Simulation summary

| compound | symmetry | functional | remark | energy of mixing from RbN3 and RbP3 in the I4/mcm structure [meV/atom] |
|---|---|---|---|---|
| Rb2P5N | Fmmm, #69 | HSE06 | doubtful: it includes the strain energy of another functional's geometry | 22.47 |